Computed values

Mg3SnSi2O8 (C2/m), +2% biaxial strain in the (100) plane, other dimensions held by SevenNet-0 (machine-learned potential) => E_strained − E_unstrained 7.238 meV atom⁻¹, mean in-plane normal stress in the tension-positive convention 4.428 GPa
C14H16Cl2N2O6 (P-1, no. 2), under biaxial strain of +2.4% in the (100) plane by rVV10 => E_strained − E_unstrained 0.703 meV atom⁻¹, mean in-plane normal stress in the tension-positive convention 0.491 GPa
SSn5Te4 (R-3m, no. 166) by MACE-MPA-0 (machine-learned potential) => K0 40 GPa
CuPd9Sn2 (P4/mmm, no. 123) by BLYP => electronic density of states near the Fermi level (within about 0.4 eV) 0.764 states/eV per atom
C6H16Al2Cl4N2 (P-1, no. 2) by r2SCAN+D3(BJ) (remark: without LO-TO splitting) => top zone-centre optical mode 3135 cm^-1
Y3PBi2 (P-3m1) by HSE06 => calculated band-gap energy 0.00 eV
CaV2O6 (P-31m), on the lattice of SrV2O6 by HSE06 => calculated minimum vertical band gap 3.196 eV
Mo4Ru3Ni3 (P3m1) by r2SCAN => electronic density of states near the Fermi level (within about 0.2 eV) 1.192 states/eV per atom